We ran MACE-MPA-0 (machine-learned potential) on TiMn$_{2}$Cd [P4/mmm, no. 123] and found that its lowest optical phonon frequency at Γ (imaginary shown as negative) is 100.7 cm-1.
When Cs$_{2}$CaPbBr$_{6}$ [Fm$\bar{3}$m, no. 225] is calculated with DFT (PBEsol), the m$_{h}$* (harmonic average over directions) is 1.047 m₀.
When MgTiCuGa [Pmmm, no. 47] is calculated with PET-OMat-S (machine-learned potential), the average volume per atom is 15.8 A^3/atom.
When NiMoF6 [R-3] is calculated with DFT (PBEsol), the compression modulus is 32 GPa.
When LaHgGa [P6$_{3}$/mmc, no. 194] is calculated with PET-OMat-S (machine-learned potential), the lowest optical phonon frequency at Γ (imaginary shown as negative) is -96.21 cm-1.
When ordered Cd$_{0.25}$Hg$_{0.75}$S [R3m, no. 160] (-2.4% [11$\bar{2}$0] uniaxial strain) is calculated with GAM, the average volume per atom is 27.6 A^3/atom.
When Mn$_{3}$Fe$_{2}$Co$_{3}$ [Pmm2, no. 25] is calculated with SOGGA (remark: doubtful: it includes the strain energy of another functional's geometry), the heat of formation is -0.03 eV per atom.
When ordered Ta$_{0.5}$Nb$_{0.5}$W$_{3}$ [Cmmm, no. 65] is calculated with r2SCAN meta-GGA, the Hill shear modulus is 125.2 GPa, the Young's modulus (Voigt–Reuss–Hill average) is 327.7 GPa, the Poisson's ratio (Voigt–Reuss–Hill average) is 0.309, the longitudinal wave velocity of the polycrystalline aggregate is 5.082 km/s, the polycrystalline shear wave velocity is 2.674 km/s and the Debye temperature from elastic wave velocities is 350.9 K.
We ran rVV10 on HfTaNb$_{2}$S$_{8}$ [C2/m, no. 12] and found that its electronic density of states near the Fermi level (within about 0.4 eV) is 0.392 states/eV per atom, its Hill shear modulus is 29.95 GPa, its Young's modulus (Voigt–Reuss–Hill average) is 73.89 GPa and its Poisson's ratio (Voigt–Reuss–Hill average) is 0.234.
We ran DFT (PBEsol) on CoRhNiAg [Cmm2, no. 35] (fixed RuRhNiAg cell) and found that its average nearest-neighbour interatomic distance is 2.481 Å and its avg. NN distance at the Co site (12 neighbors) is 2.678 Å.
We ran MACE-MPA-0 (machine-learned potential) on Pb3Mg2Se5 [R-3m] and found that its average volume per atom is 26.3 A^3/atom.
We ran r2SCAN meta-GGA on Ni$_{2}$AgCu$_{5}$ [C2/m, no. 12] and found that its shortest Cu–neighbor distance in the first coordination shell is 2.467 Å and its longest Cu bond length in the first coordination shell is 2.679 Å.